First-principles data

At the rev-vdW-DF2 level, the point defect Br$_{\mathrm{Se}}$ in TiMoSeTe$_{3}$ [No. 156] (1/4 substitution) shows a ΔE$_{sub}$ of 0.40 eV.